First-principles data

| Crystal | Space group | Case | Theory | Remark | E_surf [J/m^2] |
|---|---|---|---|---|---|
| (10-11)-oriented Ir3Sn4 surface | R-3m | 7.1 Å thick film | PET-OMAD-S (machine-learned potential) | - | 1.0 |
| (001)-oriented beta-LiAlH4 surface | - | 13.0 Å thick film | rev-vdW-DF2 | doubtful: it includes the strain energy of another functional's geometry | 0.3 |
| (100)-oriented Zr2IrPtSi2 surface | Pmn21 | 3.9 Å thick film | SCAN+rVV10 | doubtful: it includes the strain energy of another functional's geometry | 2.5 |
| (100)-oriented In2GaP2Sb surface | I-4m2 | 6.3 Å thick film | DFT (PBEsol) | - | 0.6 |
| CsTl2NbTe4 | I-42m | (100) surface, 12.3 Å film | DFT-LDA | doubtful: it includes the strain energy of another functional's geometry | 0.3 |
| Sr2RuGa3 | P63/mmc | (10-10) surface, 5.0 Å film | PET-OMAD-S (machine-learned potential) | - | 0.6 |
| (010)-oriented CuNi3Sn2Sb surface | Cm | 9.9 Å thick film | DFT (PBEsol) | - | 1.4 |
| (100)-oriented U2Ir2In surface | P4/mbm | 3.8 Å thick film | TM | doubtful: it includes the strain energy of another functional's geometry | 2.0 |
| (101)-oriented Ti5Mn4Fe surface | P4/mmm | 8.6 Å thick film | PET-OMat-S (machine-learned potential) | - | 2.3 |
| (11-20)-oriented V4AuSiC2 surface | P-6m2 | 7.3 Å thick film | SevenNet-l3i5 (machine-learned potential) | - | 2.6 |
| (110)-oriented Sr2CaAu surface | Pnma | 9.4 Å thick film | MS-PBEl | doubtful: it includes the strain energy of another functional's geometry | 0.5 |
| (001)-oriented BaNiSn surface | P213 | 10.3 Å thick film | DFT (PBEsol) | - | 0.9 |